Simulation summary

With G₀W₀@r2SCAN + r2SCAN+rVV10 relaxation energies, we obtain for a H$_{i}$ center in 2H-MoSe$_2$ (remark: a charge may not be stable; a doubtful quasiparticle; not converged with the cell's size; not checked against measurements) a transition level above valence band (0/-1) of 1.28 eV.

With ωB97M-V without VV10//ωB97X-D3(BJ), we obtain for gaseous TaClBr (name: bromochlorotantalum) (remark: not checked against measurements; a ground state's spin is unsure) a mean static electronic polarizability of 12.2 Å³.

With DFT (r2SCAN), we obtain for an H atom (neighbours Ga at 1.66 Å (which has 3 O), Ga at 1.71 Å (4 O); nearest O at 2.46 and 2.63 Å) at an O vacancy holding one H (charge 0; as H on metal; the missing O was bonded to 3 Ga; nearest metals Ga at 1.8 Å, Ga at 1.9 Å, Ga at 2.2 Å, Ga at 3.3 Å and In at 3.9 Å) in amorphous indium gallium oxide with an atomic In:Ga ratio of 1:5 (remark: not checked against measurements; a learned potential made the glass; the structure isn't a minimum in HSE06; this form is never the stable one in HSE06) an isotropic ¹H hyperfine coupling of 11.8 MHz, a principal ¹H hyperfine value (smallest in size) of 9.6 MHz, a principal ¹H hyperfine value (middle in size) of 10.1 MHz and a principal ¹H hyperfine value (largest in size) of 15.6 MHz.

Calculations on a C atom (in C6H5S; bonded to 2 C and S, and to Ru of the surface) of reacted PhSH (split into C6H5S (on O and Ru) and H (on Ru)) on (2×2)-O/Ru(0001) (0.25 ML, hcp hollow) (coverage 0.99 per nm²) with r2SCAN on r2SCAN+rVV10 geometries (remark: other products may be lower) yield a Bader charge of C (ground state) of -0.19 e, a Bader charge of C (with the core hole, counting its charge) of -1.15 e and an adsorbate's gain of Bader electrons with the core hole (which overstates the charge transfer) of 0.92.

With rev-vdW-DF2, we obtain for an ordered monolayer of the thiol C8H18S (R-SH → RS* + H*, R = octyl, H* on a surface anion) on bare monoclinic WO3(001) (3.69 molecules per nm², 2 per cell) (remark: this kind of calculation missed its lab check; protons moved, so the layer isn't quite the equation's product) a monolayer thickness (from the uncoated surface's top atom to the molecules', not counting H) of 7.3 Å.

Calculations on a Si$_{In}$ center in bixbyite In$_2$O$_3$ (Ia-3) (on the 8a site with 6 O neighbours at a mean 2.18 Å) with HSE06 + a hydrogenic model with r2SCAN's band mass (remark: the host's gap may be too narrow; this method missed its lab check) yield a transition level above valence band (+1/0) of 2.58 eV and a transition level below conduction band (+1/0) of 0.03 eV.

Calculations on Al_Ta in a-Ir$_{45}$Ta$_{55}$ (mean over sites) with RPBE on r2SCAN geometries (remark: the same calculation in r2SCAN missed its lab check; a learned potential made the glass; only 2 sites gave a value; sites were chosen for an easy hop of the host's atom) yield an activation energy of the vacancy hop relative to Ta's own (barrier difference less binding) of -0.04 eV.

Calculations on the reaction Hf(NMe2)4 → HfC8H24N4(H)* (in which the surface's O-H bond parts, with what it took from the surface in brackets; Hf(NMe2)4 = tetrakis(dimethylamido)hafnium) at a full inhibitor layer of 1,3-dimethylimidazol-2-ylidene (bound by IMe + H* → C5H9N2*; 0.8 per nm²) on amorphous HfO$_2$ with 6.7 OH per 100 Å² of surface (1.19 nm² cell) with ωB97M-V//r2SCAN+rVV10 (remark: not checked against measurements; one patch of a glass that a learned potential made; other bonds change too) yield a reaction energy (from the separated reactants to the adsorbed products) of -2.48 eV.

With HSE06 on r2SCAN geometries, we obtain for an O atom (bonded to 4 In at 2.19 to 2.22 Å) in amorphous In-Zn oxide (In:Zn = 2:1) (defect-free, quenched sample 2) (remark: such values missed their lab check; a learned potential made the glass) a quadrupole coupling C_Q of ¹⁷O of -1.94 MHz.

With a collision-limit estimate on PBE0-D3(BJ), we obtain for the gas-phase reaction Hf(nPr)4 → Hf(nPr)3 + nPr (remark: not checked against measurements) a log10 of an upper bound on the high-pressure rate constant in s⁻¹ (200 °C) of -13.4, a log10 of an upper bound on the high-pressure rate constant in s⁻¹ (300 °C) of -7.5 and a log10 of an upper bound on the high-pressure rate constant in s⁻¹ (400 °C) of -3.3.

With ωB97X-D3(BJ), we obtain for the pre-reaction complex of the gas-phase ligand exchange AlF$_3$ + AlH(CH$_3$)$_2$ → AlHF$_2$ + Al(CH$_3$)$_2$F (singlet) a Al-F distance (bond that the reaction breaks) of 1.78 Å, a Al-F Mayer bond order (bond that the reaction breaks) of 0.63, a Al-H distance (bond that the reaction breaks) of 1.58 Å, a Al-H Mayer bond order (bond that the reaction breaks) of 0.96, a Al-H distance (bond that the reaction forms) of 3.70 Å and a Al-H Mayer bond order (bond that the reaction forms) of 0.00.

With harmonic transition-state theory on RPBE//rev-vdW-DF2, we obtain for *CH$_3$NH$_2$ → *CH$_2$NH$_2$ + *H on theta-CuAl$_2$(001) (Al-terminated) a log10 of the forward rate constant in s⁻¹ (200 °C) of -3.8, a log10 of the forward rate constant in s⁻¹ (300 °C) of -1.0, a log10 of the forward rate constant in s⁻¹ (400 °C) of 1.0, a log10 of the backward rate constant in s⁻¹ (300 °C, per site at unit coverages) of 1.7 and a log10 of the reaction probability per collision from the gas (300 °C) of -12.6.